{"formula": "HfZn3Ga3", "sg": "R-3m", "xc": "DFT (PBEsol)", "elastic stiffness coefficient c33 [GPa]": 156.9, "elastic stiffness coefficient c44 [GPa]": 36.71, "Poisson's ratio (Hill)": 0.259, "polycrystalline P-wave velocity [km s⁻¹]": 4.441, "transverse wave speed c_T in a polycrystalline solid [km s⁻¹]": 2.534, "θ_D from the mean sound velocity [K]": 323.4}
{"formula": "Sr₂RuAlO₆", "sg": "Fm-3m, #225", "xc": "WC", "remark": "not the ground state", "calculated band-gap energy [eV]": 0.0}
{"formula": "InGa₂Al₃As₄Sb₂", "sg": "Cm, #8", "xc": "r2SCAN0", "atomic volume [A^3/atom]": 25}
{"formula": "α-SnS", "case": "uniaxial [010] strain of -1.5%", "xc": "DFT (PBEsol)", "remark": "without LO-TO splitting", "highest Γ-point phonon frequency [1/cm]": 275}
{"formula": "CoSnCl₅F", "sg": "P1, #1", "xc": "DFT (PBEsol)", "atomic volume [A^3/atom]": 21}
{"formula": "ordered BeSn₀.₅Ge₀.₅PAs", "sg": "C2, #5", "xc": "r2SCAN+rVV10", "calculated E_g^dir [eV]": 1.207}
{"formula": "ordered Sn₀.₂Si₀.₄Ge₀.₄", "sg": "Cm, #8", "xc": "r2SCAN meta-GGA", "ΔH_f [eV atom⁻¹]": 0.1}
{"formula": "β-Ga₂O₃", "case": "ε_biax = +1.5% in the (010) plane", "measured": "unstrained Ga2O3 (C2/m): static permittivity = 10 (approximate)", "xc": "r2SCAN meta-GGA", "static dielectric constant ε_0": 11}